{"formula": "Pb4CdS5", "sg": "I4/m", "case": "(001) surface, 8.8 Å film", "xc": "HISS", "theoretical band gap [eV]": 2.04}
{"formula": "Co3FeSc2", "case": "(10-10) surface slab, about 8 Å thick (on the ordered crystal's own axes), with Nb for the outermost Sc", "xc": "r2SCAN", "theoretical band gap [eV]": 0.00}
{"formula": "Ni3La3Ge2(010) surface", "sg": "Cmcm", "case": "10.3 Å film", "xc": "HISS", "theoretical band gap [eV]": 0.00}
{"formula": "V5Se4", "sg": "I4/m", "case": "(110) surface, 13.0 Å film", "xc": "HSE06", "theoretical band gap [eV]": 0.00}
{"formula": "Zn8Ta", "sg": "I4/mmm", "xc": "HSE06", "theoretical band gap [eV]": 0.00}
{"formula": "GaAl2Sb3", "sg": "Cc", "case": "(010) surface, 6.5 Å film", "xc": "r2SCAN", "theoretical band gap [eV]": 0.29}
{"formula": "KBiSTe", "sg": "R3m", "case": "(11-20) surface, 4.3 Å film", "xc": "GW (G₀W₀@r²SCAN)", "theoretical band gap [eV]": 3.95}
{"formula": "Sr2AuBi", "case": "(110) film, about 8 Å thick", "xc": "HSE12s+SOC", "theoretical band gap [eV]": 0.00}